Computed values

According to LAK on r2SCAN geometries, an O atom (bonded to 2 Ga and 1 Zn; 3.37 Å from the defect) at an O vacancy (charge +2; the missing O was bonded to 2 In and 1 Zn; nearest metals In at 2.0 Å, In at 2.1 Å, Zn at 2.8 Å, Zn at 3.5 Å and Ga at 3.6 Å) in a-InGaZnO$_{4}$ (remark: such values missed their lab check; a learned potential made the glass; includes a lasting rearrangement of the glass) has a ¹⁷O quadrupolar coupling constant C_Q of 5.22 MHz.